Calculated properties

Within ωB97M-V/SMD//B3LYP-D4, the second intermediate in the aqueous cleavage of the Si-O bond of Si(OH)2F-OSiH3 (a cluster model of SiO2) by acetic acid (3 further explicit waters, etchant at 1 mol/L, associative path; at this point: adduct) is found to have a Si-O Wiberg bond order (bond to the leaving group) of 0.42, a net atomic charge of the silicon centre from intrinsic atomic orbitals of 1.93 e and an IAO charge on the leaving O of -0.85 e.

the intermediate in the aqueous cleavage of the Si-O bond of Si(OSi(OH)3)2F-OSi(OH)3 (a cluster model of SiO2) by OH⁻ (3 further explicit waters, etchant at 1 mol/L, associative path; at this point: adduct) was studied in ωB97M-V/SMD//B3LYP-D4, where its Si-O Wiberg bond order (bond to the leaving group) equals 0.55, its net atomic charge of the silicon centre from intrinsic atomic orbitals equals 1.92 e and its IAO charge on the leaving O equals -1.03 e.

the second transition state in the aqueous cleavage of the Si-O bond of Si(OSiH3)(OH)2-OSiH3 (a cluster model of SiO2) by HF with H3PO4 (3 further explicit waters, etchant at 1 mol/L, its parts already together, associative path; at this point: H transfer) was studied in ωB97M-V/SMD//B3LYP-D4, where its Si-O Wiberg bond order (bond to the leaving group) equals 0.44, its net atomic charge of the silicon centre from intrinsic atomic orbitals equals 1.91 e and its IAO charge on the leaving O equals -0.91 e.

the second transition state in the aqueous cleavage of the Si-O bond of Si(OSiH3)3-OSiH3 (a cluster model of SiO2) by acid hydrolysis with H3O⁺ (3 further explicit waters, etchant at 1 mol/L, associative path; at this point: H transfer) was studied in ωB97M-V/SMD//B3LYP-D4, where its Si-O Wiberg bond order (bond to the leaving group) equals 0.46, its net atomic charge of the silicon centre from intrinsic atomic orbitals equals 1.88 e and its IAO charge on the leaving O equals -0.88 e.

Within ωB97M-V/SMD//B3LYP-D4, the second transition state in the aqueous cleavage of the Si-O bond of SiF2-O in the ring SiF2O(SiH2O) (a cluster model of strained SiO2) by F⁻ (3 further explicit waters, etchant at 1 mol/L, associative path; at this point: Si-O breaks) is found to have a Si-O Wiberg bond order (bond to the leaving group) of 0.20, a net atomic charge of the silicon centre from intrinsic atomic orbitals of 2.06 e and an IAO charge on the leaving O of -1.04 e.

Within ωB97M-V/SMD//B3LYP-D4, the first transition state in the aqueous cleavage of the Si-O bond of Si(OH)3-OPO(OH)2 (a cluster model of phosphosilicate glass) by water (3 further explicit waters, in pure water, associative path; at this point: Si-O forms) is found to have a Si-O Wiberg bond order (bond to the leaving group) of 0.58, a net atomic charge of the silicon centre from intrinsic atomic orbitals of 1.91 e, an IAO charge on the leaving O of -0.98 e and a bond order (Wiberg) of the nascent Si–O bond of 0.20.

the first transition state in the aqueous cleavage of the Si-O bond of Si(CH3)(OH)2-OSiH3 (a cluster model of a low-k organosilicate) by water (helped by H2SO4) (3 further explicit waters, etchant at 1 mol/L, its parts already together, associative path; at this point: Si-O forms) was studied in ωB97M-V/SMD//B3LYP-D4, where its Si-O Wiberg bond order (bond to the leaving group) equals 0.60, its net atomic charge of the silicon centre from intrinsic atomic orbitals equals 1.79 e, its IAO charge on the leaving O equals -0.99 e and its bond order (Wiberg) of the nascent Si–O bond equals 0.20.

Within ωB97M-V/SMD//B3LYP-D4, the third transition state in the aqueous cleavage of the Si-O bond of Si(OSiH3)2F-OSiH3 (a cluster model of SiO2) by F⁻ with NH4⁺ (3 further explicit waters, etchant at 1 mol/L, its parts already together, associative path; at this point: 3 H transfers) is found to have a Si-O Wiberg bond order (bond to the leaving group) of 0.54, a net atomic charge of the silicon centre from intrinsic atomic orbitals of 1.86 e and an IAO charge on the leaving O of -1.03 e.

the fourth transition state in the aqueous cleavage of the Si-O bond of Si(OH)2F-OSiH3 (a cluster model of SiO2) by NH3 (3 further explicit waters, etchant at 1 mol/L, associative path; at this point: Si-O breaks) was studied in ωB97M-V/SMD//B3LYP-D4, where its Si-O Wiberg bond order (bond to the leaving group) equals 0.20, its net atomic charge of the silicon centre from intrinsic atomic orbitals equals 1.87 e and its IAO charge on the leaving O equals -0.87 e.

Within ωB97M-V/SMD//B3LYP-D4, the first transition state in the aqueous cleavage of the Si-O bond of Si(OH)2F-OSiH3 (a cluster model of SiO2) by water (helped by H3PO4) (3 further explicit waters, etchant at 1 mol/L, associative path; at this point: Si-O forms) is found to have a Si-O Wiberg bond order (bond to the leaving group) of 0.73, a net atomic charge of the silicon centre from intrinsic atomic orbitals of 1.95 e, an IAO charge on the leaving O of -1.01 e and a bond order (Wiberg) of the nascent Si–O bond of 0.21.

the first transition state in the aqueous cleavage of the Si-O bond of Si(OH)3-OAs(OH)2 (a cluster model of arsenic-doped oxide) by F⁻ (3 further explicit waters, etchant at 1 mol/L, associative path; at this point: Si-F forms) was studied in ωB97M-V/SMD//B3LYP-D4, where its Si-O Wiberg bond order (bond to the leaving group) equals 0.70, its net atomic charge of the silicon centre from intrinsic atomic orbitals equals 1.89 e, its IAO charge on the leaving O equals -0.96 e and its bond order (Wiberg) of the nascent Si–F bond equals 0.23.

the fourth intermediate in the aqueous cleavage of the Si-O bond of SiF3-OAs(OH)2 (a cluster model of arsenic-doped oxide) by HF (3 further explicit waters, etchant at 1 mol/L, associative path; at this point: adduct) was studied in ωB97M-V/SMD//B3LYP-D4 (remark: a structure keeps a stray imaginary mode), where its Si-O Wiberg bond order (bond to the leaving group) equals 0.38, its net atomic charge of the silicon centre from intrinsic atomic orbitals equals 1.98 e and its IAO charge on the leaving O equals -0.75 e.

Within ωB97M-V/SMD//B3LYP-D4, the reaction intermediate for cleavage of the Si–O bond in Si(OH)F2-OSiH3 (SiO2 cluster model) by HCl in aqueous solution (3 further explicit waters, etchant at 1 mol/L, its parts already together, associative path; at this point: adduct) is found to have a Si-O Wiberg bond order (bond to the leaving group) of 0.72, a net atomic charge of the silicon centre from intrinsic atomic orbitals of 1.90 e, an IAO charge on the leaving O of -1.02 e and a Wiberg bond index of the newly formed Si–Cl bond of 0.45.

Within ωB97M-V/SMD//B3LYP-D4, the first intermediate in the aqueous cleavage of the Si-O bond of Si(OSi(OH)3)(OH)2-OSi(OH)3 (a cluster model of SiO2) by HF (3 further explicit waters, etchant at 1 mol/L, associative path; at this point: adduct) is found to have a Si-O Wiberg bond order (bond to the leaving group) of 0.54, a net atomic charge of the silicon centre from intrinsic atomic orbitals of 1.92 e, an IAO charge on the leaving O of -1.04 e and a Wiberg bond index of the newly formed Si–F bond of 0.49.

Within ωB97M-V/SMD//B3LYP-D4, the third transition state in the aqueous cleavage of the Si-O bond of SiF3-OSi(CH3)3 (a cluster model of a silylated oxide or low-k film) by H3PO4 (3 further explicit waters, etchant at 1 mol/L, associative path; at this point: H transfer) is found to have a Si-O Wiberg bond order (bond to the leaving group) of 0.52, a net atomic charge of the silicon centre from intrinsic atomic orbitals of 1.95 e and an IAO charge on the leaving O of -0.92 e.

Within ωB97M-V/SMD//B3LYP-D4, the third intermediate in the aqueous cleavage of the Si-O bond of Si(OH)F2-OSiH3 (a cluster model of SiO2) by H2F3⁻ (3 further explicit waters, etchant at 1 mol/L, associative path; at this point: adduct) is found to have a Si-O Wiberg bond order (bond to the leaving group) of 0.46, a net atomic charge of the silicon centre from intrinsic atomic orbitals of 1.98 e and an IAO charge on the leaving O of -0.93 e.

the fourth transition state in the aqueous cleavage of the Si-O bond of Si(OH)2F-OSiH3 (a cluster model of SiO2) by water (3 further explicit waters, in pure water, associative path; at this point: Si-O breaks) was studied in ωB97M-V/SMD//B3LYP-D4, where its Si-O Wiberg bond order (bond to the leaving group) equals 0.22, its net atomic charge of the silicon centre from intrinsic atomic orbitals equals 1.95 e and its IAO charge on the leaving O equals -0.88 e.

Within ωB97M-V/SMD//B3LYP-D4, the SiO2 model cluster Si(OSiH3)F2-OSiH3 at the second transition state of its silicon–oxygen bond scission by HF in aqueous medium (3 further explicit waters, etchant at 1 mol/L, associative path; at this point: H transfer) is found to have a Si-O Wiberg bond order (bond to the leaving group) of 0.46, a net atomic charge of the silicon centre from intrinsic atomic orbitals of 2.01 e and an IAO charge on the leaving O of -0.89 e.

Within ωB97M-V/SMD//B3LYP-D4, the second transition state in the aqueous cleavage of the Si-O bond of Si(CH3)2(OH)-OH (a cluster model of a low-k organosilicate) by HF2⁻ (3 further explicit waters, etchant at 1 mol/L, associative path; at this point: Si-O breaks) is found to have a Si-O Wiberg bond order (bond to the leaving group) of 0.20, a net atomic charge of the silicon centre from intrinsic atomic orbitals of 1.74 e and an IAO charge on the leaving O of -0.78 e.

the first transition state in the aqueous cleavage of the Si-O bond of Si(OH)2-O in the ring Si(OH)2O(SiH2O) (a cluster model of strained SiO2) by HF2⁻ (3 further explicit waters, etchant at 1 mol/L, associative path; at this point: Si-F forms and H transfer) was studied in ωB97M-V/SMD//B3LYP-D4, where its Si-O Wiberg bond order (bond to the leaving group) equals 0.60, its net atomic charge of the silicon centre from intrinsic atomic orbitals equals 1.90 e, its IAO charge on the leaving O equals -1.06 e and its bond order (Wiberg) of the nascent Si–F bond equals 0.15.

the third transition state in the aqueous cleavage of the Si-O bond of Si(OSiH3)2(OH)-OSiH3 (a cluster model of SiO2) by water (helped by H2SO4) (3 further explicit waters, etchant at 1 mol/L, its parts already together, associative path; at this point: Si-O breaks and H transfer) was studied in ωB97M-V/SMD//B3LYP-D4, where its Si-O Wiberg bond order (bond to the leaving group) equals 0.35, its net atomic charge of the silicon centre from intrinsic atomic orbitals equals 1.89 e and its IAO charge on the leaving O equals -0.83 e.

Within ωB97M-V/SMD//B3LYP-D4, the second transition state in the aqueous cleavage of the Si-O bond of Si(OCH2CH3)3-OCH2CH3 by water (3 further explicit waters, in pure water, associative path; at this point: 2 H transfers) is found to have a Si-O Wiberg bond order (bond to the leaving group) of 0.50, a net atomic charge of the silicon centre from intrinsic atomic orbitals of 1.82 e and an IAO charge on the leaving O of -0.70 e.

the second transition state (TS2) on the pathway in which OH⁻ attacks Si(OH)2F-OSiH3 (a cluster representing SiO2) in water and breaks its Si–O bond (no further explicit waters, etchant at 1 mol/L, associative path; at this point: Si-O breaks) was studied in ωB97M-V/SMD//B3LYP-D4, where its Si-O Wiberg bond order (bond to the leaving group) equals 0.12, its net atomic charge of the silicon centre from intrinsic atomic orbitals equals 1.98 e and its IAO charge on the leaving O equals -1.13 e.

Within ωB97M-V/SMD//B3LYP-D4, the second intermediate in the aqueous cleavage of the Si-O bond of Si(OH)2-O in the ring Si(OH)2O(SiH2O)4 (a cluster model of SiO2) by acid hydrolysis with H3O⁺ (3 further explicit waters, etchant at 1 mol/L, associative path; at this point: adduct) is found to have a Si-O Wiberg bond order (bond to the leaving group) of 0.38, a net atomic charge of the silicon centre from intrinsic atomic orbitals of 1.89 e and an IAO charge on the leaving O of -0.84 e.